Simulation summary

a-HfO2 dosed with 10.0 HF per nm², starting from the bare surface, recoil ejection of H from the surface, hydrogen at a depth of 2.12 Å from the slab's highest atom, attached through 1 H–F bond, recoiling perpendicularly outward, 0 K, 1.19 nm² cell; DFT (r2SCAN) (remark: a learned potential made the glass); initial length of the H–F bond to the surface: 1.03 Å; q(H) of the kicked atom (Bader partitioning, before recoil): 0.76 e; mean Bader charge on the bonded F neighbors before the kick: -0.81 e